DD-RSH-CAM predicts that a Hf_Nb center in ferroelectric NbLiO3 (No. 161) has a distance between Hf and its nearest neighbor O in the +1 charge state of 1.97 Å and a Δr(Hf) from the lattice site, q = +1 of 0.17 Å.